Simulation summary

dimolybdenum carbide (Mo2C) (space group Pbcn), F bound to the Mo vacancy, F coordinated by 3 Mo and 1 C
functional: r2SCAN meta-GGA
shortest F-Mo distance: 2.07 Å
shortest F-C distance: 2.33 Å
distance of F from the nearest ideal Mo site (a vacated one): 1.29 Å